* Ni3Cu4Au2 (space group C2/m): DFT-r2SCAN total spin magnetic moment with spin-orbit coupling 0.64 μB per formula unit
* Ti8Bi2Te (space group C2/m): DFT-r2SCAN total spin magnetic moment with spin-orbit coupling 1.83 μB per formula unit